First-principles data

| Formula | System | Method | Remark | Segregation energy from layer 8 to the surface layer, negative if favorable [eV] | E<sub>seg</sub>(8→2) (negative = favourable) [eV] | Energy of segregation from the 8th to the 3rd atomic layer (negative when favoured) [eV] | Segregation energy from the eighth atomic layer to the fourth atomic layer (negative if favourable) [eV] |
|---|---|---|---|---|---|---|---|
| diamond(111) covered with H | neutral Si atom on C's site, 0.88 nm² cell | HSE06-D3(BJ)//r2SCAN+rVV10 | r2SCAN+rVV10 missed its lab check | -1.52 | -1.25 | -0.47 | -0.08 |
| H/Si(111) | neutral Pb atom on Si's site, 1.15 nm² cell | HSE06-D3(BJ)//r2SCAN+rVV10 | r2SCAN+rVV10 missed its lab check | 0.22 | 0.00 | -0.10 | -0.02 |